Simulation summary

Q: What does r2SCAN ΔSCF on r2SCAN+rVV10 geometries give for a C atom (in C3H9Si; bonded to 3 H and Si; one of 3 alike) of the adsorbed product of the step O-H* + SiMe3(NMe2) → O-SiMe3* + HNMe2 on amorphous InGaZnO<sub>4</sub> with a surface OH density of 6.9 nm⁻² (surface concentration Γ = 0.86 nm⁻²) (remark: not checked against measurements; one small patch, and a learned potential made the glass; the surface is metastable, as it has a lower form; the product may have lower forms)?
A: The core-level C 1s binding-energy shift (relative to C bonded to 3 H and Si in gaseous SiMe3(NMe2)) is -0.90 eV, the initial-state part of the C 1s shift (relative to C bonded to 3 H and Si in gaseous SiMe3(NMe2)) is -0.03 eV and the final-state (screening) part of the C 1s shift (relative to C bonded to 3 H and Si in gaseous SiMe3(NMe2)) is -0.87 eV.